Calculated properties

r²SCAN predicts that D022 titanium trialuminide has a density of states within about 0.2 eV of the Fermi level of 0.403 states/eV per atom, a mean Fermi velocity of 5.013 10⁵ m/s and an energy relative to the C2/m structure of -273.9 meV/atom. GGA-PBE gives intermetallic MoWAl (I4mm) a density of states within about 0.2 eV of the Fermi level of 0.763 states/eV per atom and a mean Fermi velocity of 3.548 10⁵ m/s.